{"compound": "AsAuSi", "space_group": "R3m", "system": "+3% uniaxial strain along [11-20]", "method": "TASK", "theoretical direct band gap [eV]": 2.099}
{"compound": "InNi3Sn2", "space_group": "P6/mmm", "system": "+1.5% biaxial strain in the (0001) plane", "method": "SG4", "wavenumber of the lowest-lying optical phonon at the Brillouin zone centre (negative if imaginary) [cm⁻¹]": 83.58}